Li (110) on Dy (10-10), coincidence cell 4
functional: r²SCAN+rVV10
W_sep: 1.35 J/m²
smallest cross-interface atomic separation: 3.03 Å
contact potential difference Φ(film) − Φ(substrate): -0.252 eV

ZnSe (110) on RbBr (110)
functional: r²SCAN+rVV10
W_sep: 0.258 J/m²
smallest cross-interface atomic separation: 2.55 Å
interfacial dipole: 1.56 eV

AlP (110) on Y2O3 (110)
functional: r²SCAN+rVV10
W_sep: 2.09 J/m²
smallest cross-interface atomic separation: 1.79 Å
interfacial dipole: 3.26 eV

AlGaN2 (110) [wurtzite (10-10)] on SnSe (100) (Pnma)
functional: r²SCAN+rVV10
W_sep: 1.00 J/m²
smallest cross-interface atomic separation: 2.22 Å
interfacial dipole: 0.0976 eV

TiO2 (110) (P4_2/mnm) on CdCN2 (01-12)
functional: r²SCAN+rVV10
W_sep: 0.626 J/m²
smallest cross-interface atomic separation: 1.99 Å
interfacial dipole: 1.07 eV

RbCl (100) on Si2CN4 (100)
functional: r²SCAN+rVV10
W_sep: 0.437 J/m²
smallest cross-interface atomic separation: 2.17 Å
interfacial dipole: -0.949 eV

Pm-3m HfIr3(111) on 4H SiC(11-20)
functional: r²SCAN+rVV10
remark: this method failed a lab check: work of separation
W_sep: 4.27 J/m²

Ti (0001) on Ba5Ta4O15 (0001)
functional: r²SCAN+rVV10
remark: this method failed a lab check: work of separation
W_sep: 1.90 J/m²

Fe (110) on top of ZrO2 (110) (polar orthorhombic hafnia type)
functional: r²SCAN+rVV10
remark: this method failed a lab check: a work of adhesion's change between two substrates
W_sep: 1.68 J/m²
work of adhesion (lesser of the work of separation and twice the metal surface energy): 1.68 J/m²
equilibrium contact angle: 114 °
experiment: Fe on ZrO2: work of adhesion = 1.37 J/m² (liquid metal, in Ar + H2, sessile drop contact angle)

SrNiF6 (10-10) on SnO2 (110)
functional: r²SCAN+rVV10
W_sep: 0.666 J/m²
smallest cross-interface atomic separation: 2.12 Å
interfacial dipole: -0.415 eV

Fm-3m Pt(111) on P6/mmm HfB2(0001)
functional: r²SCAN+rVV10
W_sep: 6.41 J/m²
smallest cross-interface atomic separation: 2.57 Å
contact potential difference Φ(film) − Φ(substrate): 1.04 eV

MgO2H2 (0001) on BeTe (110)
functional: r²SCAN+rVV10
W_sep: 0.192 J/m²
smallest cross-interface atomic separation: 2.76 Å
interfacial dipole: -0.141 eV